Computed values

chalcopyrite BeSiAs₂, V_As⁰, 32-atom cell by r2SCAN+D3(BJ) → theoretical max. energy gap near EF 0.294 eV, theoretical energy gap between occupied and unoccupied states 0.138 eV